{"compound": "Ge₂O₈SnZr", "space_group": "Cmmm", "method": "HSE06", "computed band gap [eV]": 3.62}